Calculated properties

Compound  Space group  Case  Functional  Remark  Result
hafnium vanadium germanide Hf24VGe15  Imm2  -  DFT (PBEsol)  -  theoretical density 12.26 g/cm³; energy relative to competing phases 48 meV/atom; electronic density of states at the Fermi level N(EF) 0.71 per eV per atom
petedunnite (CaZnSi2O6)  -  -  HSEsol  -  magnetization M 0.0 μB per atom
GeIr2O6  C2/m  -  r²SCAN+rVV10  -  K0 272 GPa
Ruddlesden-Popper Ca3Ti2O7  -  Fe_Ti  r²SCAN, against HSE06's band edges  -  donor level below the CBM 2.18 eV; acceptor charge transition level referenced to the VBM 2.00 eV; distance of the deepest charge transition level from the closer band edge 2.00 eV
potassium lead vanadium oxide KPbVO4  Pnma  (001) facet  DFT (PBEsol)  -  surface formation energy 0.3 J m⁻²
Li5AlSi2O8  C2  -  r²SCAN+rVV10  -  shear elastic modulus 47 GPa; modulus of elasticity in tension 119 GPa
alpha-Fe6Ga5  -  (001) facet  r2SCAN meta-GGA  -  surface formation energy 1.6 J m⁻²
W-Ni-Al compound WNi6Al  P4/mmm  (112) facet  r2SCAN meta-GGA  on (112), S nearest to W, H to Ni  activation barrier Ea for H2S(ads) dissociation calculated with the r2SCAN functional 0.21 eV; r²SCAN transition state energy for dissociative chemisorption of H2S -0.649 eV